Calculated properties

crystal & space group & case & experiment & method & remark & result \\
\hline
C20H8S2 & P21/c & at 2 GPa & - & r2SCAN+D3(BJ) & - & mean electron mass 6.48 electron masses \\
FeKF$_{6}$ & R$\bar{3}$, #148 & - & - & PBEsol+SOC & doubtful & hole mass (harmonic mean over directions) 4.847 m_e \\
ZnHg$_{2}$BeTe$_{4}$ & P$\bar{4}$m2, #115 & - & - & PBEsol & without LO-TO splitting & top optical phonon 427 cm⁻¹ \\
V$_{2}$ErRb$_{3}$O$_{8}$ & P$\bar{3}$m1, #164 & - & - & r2SCAN+SOC & not the ground state & largest spin moment on one atom 2.864 μB; largest orbital moment on one atom, in size 0.963 μB \\
MgSiO3 post-perovskite & Cmcm & at 4.5 GPa & MgSiO3 (enstatite (orthorhombic)) at ambient pressure: refractive index 1.65 (at 589 nm, single value) & HSE06+BSE & - & reflectance at 589 nm 8.668 %; refractive index at 589 nm 1.835 \\
PdPtCoCu & Pmmm, #47 & - & - & LDA & - & net moment 0.62 μB per atom \\
α-cadmium diphosphide & - & +2% biaxial strain in the (100) plane, other dimensions held & - & HSE06 & - & mean electron mass 0.52 electron masses \\
MgAg2SnS4 & I-42m & - & - & r2SCAN & - & hole mass (harmonic mean over directions) 0.470 m_e \\